## Ta2NbMoC2 (space group #156)
PET-OMAD-S (machine-learned potential) results
enthalpy of formation: -0.51 eV atom⁻¹

## Ag3Cu2PdSn2 (space group #160)
MACE-MPA-0 (machine-learned potential) results
enthalpy of formation: 0.00 eV atom⁻¹

## In4SbBi3 (space group #51), Pmma ordered phase, 50% dissimilar pairs
DFT-r2SCAN results
remark: doubtful: it relaxed to a cell whose proportions differ from the given one's by over 8%
enthalpy of formation: -0.02 eV atom⁻¹

## Ca2CeWS6 (space group #123)
SevenNet-0 (machine-learned potential) results
enthalpy of formation: -1.07 eV atom⁻¹

## CoNiCuAl (space group #99)
MACE-MPA-0 (machine-learned potential) results
enthalpy of formation: -0.13 eV atom⁻¹

## In2GaNAs2 (space group #156)
DFT-PBEsol results
enthalpy of formation: 0.08 eV atom⁻¹

## Al4SeS3 (space group #156)
PET-OMat-S+D3(BJ) (machine-learned potential) results
enthalpy of formation: -0.84 eV atom⁻¹

## InS (indium(II) sulfide) (space group #194), optimized from the NiAs prototype
PBE+D3(BJ) results
enthalpy of formation: -0.49 eV atom⁻¹
lab value: InS (Pnnm): formation enthalpy -138.1 kJ/mol, or -0.7157 eV/atom (298.15 K)

## LiRuSc2 (space group #225)
DFT-PBEsol results
enthalpy of formation: -0.33 eV atom⁻¹

## WMoSe3Te (space group #156)
DFT (LDA) results
remark: doubtful: it includes the strain energy of another functional's geometry
enthalpy of formation: -0.46 eV atom⁻¹

## TlGaBi2 (space group #123)
DFT-PBEsol results
enthalpy of formation: 0.04 eV atom⁻¹

## HfWN2 (space group #187)
DFT-PBE results
enthalpy of formation: -0.89 eV atom⁻¹

## TaWSSe3 (space group #156)
revPBE results
remark: doubtful: it includes the strain energy of another functional's geometry
enthalpy of formation: -0.64 eV atom⁻¹

## CuInSn2P4 (space group #82)
DFT-PBEsol results
enthalpy of formation: -0.12 eV atom⁻¹

## RuPt2 (space group #71)
DFT-PBEsol results
remark: doubtful: it includes the strain energy of another functional's geometry
enthalpy of formation: 0.05 eV atom⁻¹

## EuPb6F12Br2 (space group #174)
PBE+U results
enthalpy of formation: -2.69 eV atom⁻¹